Calculations on a C atom (in C2H5Ga; bonded to 2 H, C and Ga) of reacted GaEt3 (split into C2H5Ga (on Rh) and 2 × C2H5 (on Rh)) on adsorbate-free Rh(111) (adsorbate coverage of 1.01 per nm²) with r2SCAN on r2SCAN+rVV10 geometries (remark: other products may be lower) yield a net Bader charge of the carbon atom in the ground state of -0.37 e, a C Bader charge (core-hole state, incl. hole charge) of -1.15 e and a gain in QTAIM electron population of the adsorbate due to the core hole (exaggerates the charge transfer) of 0.82. With r2SCAN on r2SCAN+rVV10 geometries, we obtain for a C atom (bonded to 3 H and N; one of 6 alike) of intact adsorbed SiH(NMe2)3 on bare NiAl(110) surface (adsorbate coverage of 1.08 per nm²) (remark: at best metastable, as a reacted form is lower) a net Bader charge of the carbon atom in the ground state of 0.27 e and a CLS_max − CLS_min for C 1s over like atoms (initial state) of 0.41 eV.